Computed values

SiC (P6_3mc, #186), cleavage fracture on (01-12) planes, 4H polytype, a corrugated cut whose sides interlock by 0.10 Å, with C outermost on one side and Si on the other by r2SCAN+rVV10 on r2SCAN geometries (remark: not checked against measurements; may depend on the slab's thickness) → unrelaxed cleavage energy (total for both faces) 9.39 J m⁻²